* CsRbH₂ in R3m, No. 160: DFT (PBEsol) calculated band gap 2.43 eV
* CoNiSn₄ in R3̄m, No. 166: r2SCAN meta-GGA atomic volume 19.6 Å^3/atom
* Al₆P₃SbAs₂ in Cm, No. 8, using the Ga₆P₃SbAs₂ cell parameters: DFT (PBEsol) (remark: without LO-TO splitting) maximum zone-center phonon frequency (no LO-TO splitting) 436 cm-1
* Ca₂PdH₄ in I4/mmm, No. 139: MACE-MPA-0 (machine-learned potential) incompressibility 45 GPa
* InBiSe2 in R3m: PET-OMat-S (machine-learned potential) formation energy per atom -0.37 eV atom⁻¹
* CrRh in Pmma, No. 51: r2SCAN meta-GGA atomic volume 12.6 Å^3/atom
* ZrSc₂Pt₃Pd₃In₃ in Imm2, No. 44: DFT (PBEsol) electronic DOS in a window of about ±0.4 eV centered on the Fermi energy 0.515 states/eV per atom
* Ba₂GaO₃Cl in P4/nmm, No. 129: MACE-MPA-0 (machine-learned potential) incompressibility 63 GPa
* Na₂LiTaSSe₃ in Cm, No. 8: SCAN (remark: doubtful: it includes the strain energy of another functional's geometry) alloy formation enthalpy from the R3m parent compounds Li₃TaSSe₃ and Na₃TaSSe₃ -3.018 meV per atom
* BeO in F-43m, -1.5% biaxial strain in the (001) plane: DFT (PBEsol) strain energy 3.803 meV per atom, mean in-plane stress σ∥ (positive = tensile) -5.728 GPa
* Zr2AlC MAX phase in P63/mmc: SCAN electronic DOS in a window of about ±0.2 eV centered on the Fermi energy 0.302 states/eV per atom
* Ta2Nb2GeSi in P4mm: SevenNet-0 (machine-learned potential) (remark: doubtful: the cell is unstable against strain in DFT) second-order elastic constant C44 54.79 GPa, Poisson's ratio (Hill) 0.412
* HfSi₂C₃ in P3m1, No. 156: r2SCAN meta-GGA (remark: without LO-TO splitting) maximum zone-center phonon frequency (no LO-TO splitting) 905 cm-1
* CsMg₄P₂As in P4/mmm, No. 123: DFT (PBEsol) second-order elastic constant C13 11.10 GPa, second-order elastic constant C33 42.42 GPa, second-order elastic constant C44 9.95 GPa, Poisson's ratio (Hill) 0.235, polycrystalline longitudinal sound velocity 4.308 km/s, transverse sound velocity vt of the polycrystalline aggregate 2.534 km/s
* Au₂HgGeTe₄ in I4̄2m, No. 121: r2SCAN meta-GGA ρ_calc 7.715 g cm⁻³, mean nearest-neighbour distance 2.700 angstrom, lattice parameter a 6.395 angstrom, c 12.40 angstrom, average nearest-neighbor distance at the 4-coordinate Ge site 2.656 angstrom
* cinnabar-type CdTe in P3121, -0.5% uniaxial strain along [1-100]: DD-RSH-CAM calculated band gap 0.99 eV; vs experiment: unstrained CdTe (F-43m): band gap = 1.45 eV (bulk)